Calculated properties

Compound, System, Theory, Remark, Transition-state Bader charge of the reacting Ru atom [e], Transition-state Bader charge of the reacting Hf atom [e], Transition-state Bader charge of the reacting I atom [e]
bare Ru(0001), "reaction HfI4 → HfI3* + I* at a full inhibitor layer of pyridine (bound by pyridine → pyridine*; 2.5 per nm²), less one molecule per cell,, 1.57 nm² cell", r²SCAN+rVV10, "other bonds change too; the inhibitors move aside, over an unknown barrier", 0.01, 1.68, -0.36